When a NaGeN(11-20) slab [#186] (9.3 Å film) is calculated with rVV10 (remark: doubtful: it includes the strain energy of another functional's geometry), the surface energy γ is 0.80 J m⁻².
We ran SevenNet-l3i5 (machine-learned potential) on a Co2NiSi6(11-20) slab [#164] (5.6 Å film) and found that its surface energy γ is 1.56 J m⁻².
When a LaFe2P2(101) slab [#139] (3.6 Å film) is calculated with DFT-PBE (remark: doubtful), the surface energy γ is 1.65 J m⁻².
We ran PET-OMat-S (machine-learned potential) on a Ta2Co(101) slab [#140] (9.7 Å film) and found that its surface energy γ is 2.61 J m⁻².